Calculated properties

Calculations on Cu$_2$SrSiS$_4$ (I-42m, tetragonal) with GGA-PBEsol yield an elastic constant C33 of 56.01 GPa, an elastic constant C44 of 25.98 GPa, a Poisson's ratio (Hill average) of 0.351, a longitudinal speed of sound in a polycrystal of 4.857 km/s, a transverse speed of sound in a polycrystal of 2.325 km/s and an elastic Debye temperature of 290.8 K. With MACE-MPA-0 (machine-learned potential), we obtain for ZnPd$_3$Li$_2$ (P4/mmm, tetragonal) an elastic constant C44 of 53.61 GPa, a Poisson's ratio (Hill average) of 0.301, a longitudinal speed of sound in a polycrystal of 3.989 km/s, a transverse speed of sound in a polycrystal of 2.126 km/s and an elastic Debye temperature of 294.4 K. With OFR2, we obtain for ZnNiLa$_2$ (Amm2, orthorhombic) (under 6 GPa) a density of states within about 0.2 eV of the Fermi level of 0.987 states/eV per atom and a mean Fermi velocity of 2.595 10⁵ m/s. With LDA, we obtain for Al$_2$Zr (P6/mmm, hexagonal) a lowest optical phonon at the zone centre (negative if imaginary) of 141.4 cm⁻¹.